Compound  Symmetry  Method  Remark  Energy of mixing from Mo3B4 and Mo3Ga4 in the Immm structure [meV/atom]
Mo3Ga3B  #44  r2SCAN  doubtful: the cell and its end members may not have kept one structure  246.2